Computed values

compound  space group  case  functional  remark  result
Ga3AlP4  Amm2  -  PW91  doubtful: it includes the strain energy of another functional's geometry  E_form -0.49 eV atom⁻¹
Nowotny–Juza LiZnN  -  Hg replacing Li, 1-in-16 replacement  r2SCAN+D3(BJ)  doubtful: it includes the strain energy of another functional's geometry  energy of substitution 6.00 eV